Calculated properties

Within r²SCAN+rVV10//rev-vdW-DF2, the dissociation of adsorbed CH$_2$CCHC(CH$_2$)O to adsorbed CH$_2$C(O)CHCCH and H on Sc/Si-terminated ScSi(010) (unit cell with c < a < b) (remark: not checked against measurements) is found to have a reaction energy (each species adsorbed separately) of 0.04 eV.
H loss from adsorbed NH$_2$NH to give NHNH* and H* on β-Mo$_2$N(001) with Mo/N termination was studied in optB88-vdW//rev-vdW-DF2 (remark: not checked against measurements), where its reaction energy (each species adsorbed separately) equals -0.68 eV.
Within optB88-vdW//rev-vdW-DF2, CH$_3$CCHCCH* → CH$_2$CCHCCH* + H* on Mo(321) (remark: not checked against measurements) is found to have a reaction energy (each species adsorbed separately) of -0.18 eV.
the Langmuir–Hinshelwood step Ta(CH$_3$)* + H* → Ta* + CH$_4$* on Si-terminated TaSi$_2$(10$\bar{1}$2) was studied in optB88-vdW//rev-vdW-DF2 (remark: this method puts whole depositions too far uphill), where its reaction energy (each species adsorbed separately) equals 0.59 eV.
Within rev-vdW-DF2, the reaction Ir(acac)(CO)2* + H* → Ir(CO)2* + Hacac* on Si-terminated IrSi(011) (axes b < a < c) (Hacac: acetylacetone (enol), acac: acetylacetonate) (remark: this method puts whole depositions too far uphill) is found to have a reaction energy (each species adsorbed separately) of -0.85 eV.
Within RPBE//r²SCAN+rVV10, the etch step (*Si)SiF3 → *SiF + SiF2(g) (SiF2 leaving; once the site has reacted with 2 F2; Ge in place of one of the site's Si neighbours) on mono-F-terminated Si(100)-(2×1) (one F bonded to each dimer atom) (1.18 nm² cell) (remark: r2SCAN+rVV10 missed its lab check on desorption) is found to have a reaction energy (to the separated products) of 1.41 eV and a desorption energy of the gaseous product of -0.33 eV.
Within r²SCAN+rVV10//rev-vdW-DF2, CH$_3$CHCH* → CH$_3$CCH* + H* on the Si-terminated CoSi$_2$(111) surface (remark: not checked against measurements) is found to have a reaction energy (each species adsorbed separately) of -0.18 eV.
Within RPBE//rev-vdW-DF2, the reaction TaBr5* + AlCl3* → AlBrCl3* + TaBr4* on the Al-terminated Al3Ta(110) surface (remark: this method puts whole depositions too far uphill) is found to have a reaction energy (each species adsorbed separately) of -0.76 eV.
Within RPBE//rev-vdW-DF2, the reaction CH3O* + NH3* → CH3OH* + NH2* on N-terminated ε-TaN(10-11) (remark: not checked against measurements) is found to have a reaction energy (each species adsorbed separately) of 0.49 eV.
the reaction cyclo[CCHCHCHCH]* → cyclo[CCCHCHCH]* + H* on Al-terminated γ-TiAl(110) was studied in RPBE//rev-vdW-DF2 (remark: not checked against measurements), where its reaction energy (each species adsorbed separately) equals -0.97 eV.
The etch step ClF3(g) → ClF2 (on 1 Ge) + F (on 1 Ge) (ClF3 breaking its Cl-F bond) on bare Ge(100), with buckled dimers (p(2×2)) (1.28 nm² cell) was studied in rev-vdW-DF2//r²SCAN+rVV10 (remark: not checked against measurements), where its reaction energy (from the separated reactants to the product) equals -5.08 eV.
the reaction Sc(N(CH3)2)3* + H* → Sc(N(CH3)2)2* + HN(CH3)2* on Al/Sc-terminated Al3Sc(111) was studied in RPBE//rev-vdW-DF2 (remark: this method puts whole depositions too far uphill), where its reaction energy (each species adsorbed separately) equals 0.05 eV.
the reaction CCH2CH2CH(O)CHC* + O* → CCH2CHCH(O)CHC* + OH* on Ru(0001) was studied in RPBE//rev-vdW-DF2 (remark: not checked against measurements), where its reaction energy (each species adsorbed separately) equals 1.14 eV.
The reaction Ru(tmm)(CO)3 → Ru(tmm)(CO)2* + CO (Ru(tmm)(CO)3 = tricarbonyl(trimethylenemethane)ruthenium) on a-Si$_2$N$_2$O with NH$_2$, OH and NH surface densities of 1.7, 3.4 and 3.4 nm⁻² (1.18 nm² cell) was studied in HSE06-D3(BJ)//r²SCAN+rVV10 (remark: not checked against measurements; its edge-sharing tetrahedra may be unusually reactive; one patch of a glass that a learned potential made; the slab has a lower form), where its reaction energy (from the separated reactants to the adsorbed products) equals 0.46 eV, its reaction energy (from the separated reactants to the separated products) equals 0.70 eV and its desorption energy of the gaseous product equals 0.24 eV.
Within rev-vdW-DF2//r²SCAN+rVV10, the reaction H* + H* → H2(g) (recombinative desorption) at neighbouring atoms of two dimers in one row (Si-H and Si-H) on H-covered Si(001)-2×1, with one As atom as the first atom's partner in its dimer (no H on As, 2.36 nm² cell) (remark: not checked against measurements) is found to have a reaction energy (to the separated products) of 2.25 eV, a reaction energy (to the adsorbed products, before desorption) of 2.17 eV and a desorption energy of the gaseous product of 0.08 eV.
Within rev-vdW-DF2, the reaction Ir(chd)* → Ir* + chd* on Ir(111) (chd: 1,3-cyclohexadiene) (remark: this method puts whole depositions too far uphill) is found to have a reaction energy (each species adsorbed separately) of 0.49 eV.
The reaction O-H* + MoO2Cl2 → O-MoO2Cl* + HCl at a full inhibitor layer of CF3C2H4SH (bound by CF3C2H4SH + OH* → C3H4SF3* + H2O; 2.7 per nm²), less one molecule per cell, on amorphous Al2O3 with 7.2 OH per nm² (1.11 nm² cell) was studied in optB88-vdW//r²SCAN+rVV10 (remark: not checked against measurements; one patch of a glass that a learned potential made; the slab has a lower form), where its reaction energy (from the separated reactants to the adsorbed products) equals -0.80 eV and its reaction energy (from the separated reactants to the separated products) equals -0.47 eV.
Within optB88-vdW//rev-vdW-DF2, the reaction W((CH3)3CN)* → W(CH3C(CH2)(CH3)N)* + H* on Si-terminated tetragonal WSi2(112) (remark: this method puts whole depositions too far uphill) is found to have a reaction energy (each species adsorbed separately) of -0.15 eV.
Within HSE06-D3(BJ)//r²SCAN+rVV10, the reaction CH3* + H* → CH4(g) (recombinative desorption) at neighbouring atoms of two dimers in one row (Ge-CH3 and Ge-H) on otherwise H-covered Si(001) with a (2×1) reconstruction (2.36 nm² cell) (remark: not checked against measurements; a state with two lone dangling bonds may have a lower, spin-polarized form) is found to have a reaction energy (to the separated products) of 1.37 eV, a reaction energy (to the adsorbed products, before desorption) of 1.19 eV and a desorption energy of the gaseous product of 0.18 eV.
Within rev-vdW-DF2//r²SCAN+rVV10, the reaction OH* + AcOH → OAc* + H2O (AcOH = acetic acid) on model native oxide of W: a-WO$_3$, 4.1 OH nm⁻² (1.46 nm² cell) (remark: not checked against measurements; one patch of a glass that a learned potential made) is found to have a reaction energy (from the separated reactants to the separated products) of -0.17 eV.
The reaction Si-N + H2 → Si-H + H-N of one molecule with one Si-N bond in Si$_3$N$_4$ (amorphous) (lowest found in a search over such bonds) was studied in rev-vdW-DF2 on r²SCAN+rVV10 geometries (remark: the same calculation in r2SCAN+rVV10 missed its lab check on reaction energies; a learned potential made the glass; the attacked bond doesn't fully break), where its reaction energy (from the free gas and the empty glass, negative if favourable) equals -0.24 eV.
Within rev-vdW-DF2, the reaction NH$_3$* + F* → NH$_2$* + HF* on Al-terminated Al$_3$Ti(110) (remark: not checked against measurements) is found to have a reaction energy (each species adsorbed separately) of 1.01 eV.
the surface reaction CH$_3$CHCH$_2$_ads → CH$_3$CHCH_ads + H_ads on tetragonal MoSi$_2$(110) terminated by both Mo and Si atoms was studied in rev-vdW-DF2 (remark: not checked against measurements), where its reaction energy (each species adsorbed separately) equals 0.21 eV.
Within optB88-vdW//rev-vdW-DF2, the loss of one I atom from adsorbed CoI$_2$ to the Co/Si-terminated CoSi(100) surface, leaving CoI* and I* (remark: this method puts whole depositions too far uphill) is found to have a reaction energy (each species adsorbed separately) of 0.57 eV.
The reaction O-H* + Hf(NMe2)4 → O-Hf(NMe2)3* + HNMe2 (Hf(NMe2)4 = tetrakis(dimethylamido)hafnium) at a full inhibitor layer of methanesulfonic acid (bound by MeSO3H + OH* → CH3SO3* + H2O; 3.4 per nm²), less one molecule per cell, on a-SiO$_2$ (4.1 OH/nm²) (1.45 nm² cell) was studied in r²SCAN+rVV10 (remark: not checked against measurements; one patch of a glass that a learned potential made; the slab has a lower form), where its reaction energy (from the separated reactants to the adsorbed products) equals -1.11 eV and its reaction energy (from the separated reactants to the separated products) equals -0.60 eV.
the reaction RhCl(PF3)2* + Al* → Rh(PF3)2* + AlCl* on the Rh(111) surface was studied in rev-vdW-DF2 (remark: this method puts whole depositions too far uphill), where its reaction energy (each species adsorbed separately) equals -0.57 eV.
Within RPBE//rev-vdW-DF2, Al(CH$_3$CH(CH$_2$)CH$_3$)2I* → Al(CH$_3$CH(CH$_2$)CH$_3$)2* + I* on the Al-terminated θ-CuAl$_2$(001) surface (remark: this method puts whole depositions too far uphill) is found to have a reaction energy (each species adsorbed separately) of -0.01 eV.
CH$_3$NH$_2$* → CH$_2$NH$_2$* + H* on the Al-terminated RuAl(100) surface was studied in optB88-vdW//rev-vdW-DF2 (remark: not checked against measurements; the program warned about an electronic state), where its reaction energy (each species adsorbed separately) equals -0.07 eV.
The reaction WCl5 → WCl4* + Cl* (with one of the surface's O pulled off it and onto the W, so that the unit has no bond to the surface) on Cu$_2$O(100) with 5.6 bridging OH/nm² (model of native copper oxide) (1.43 nm² cell) was studied in r²SCAN+rVV10 (remark: not checked against measurements; other bonds change too), where its reaction energy (from the separated reactants to the adsorbed products) equals -2.34 eV.
the splitting of adsorbed CHNH$_2$ into adsorbed CHNH and one hydrogen adatom on the silicon-terminated (210) face of TiSi (axis lengths b < c < a) was studied in rev-vdW-DF2 (remark: not checked against measurements), where its reaction energy (each species adsorbed separately) equals 0.27 eV.
Al(CH$_3$)$_2$ClF* → Al(CH$_3$)ClF* + CH$_3$* on Al/Ir-terminated IrAl(110) was studied in rev-vdW-DF2 (remark: this method puts whole depositions too far uphill), where its reaction energy (each species adsorbed separately) equals -0.66 eV.
CH$_3$OH* → CH$_3$O* + H* on Pt(111) was studied in r²SCAN+rVV10//rev-vdW-DF2 (remark: not checked against measurements), where its reaction energy (each species adsorbed separately) equals 0.28 eV.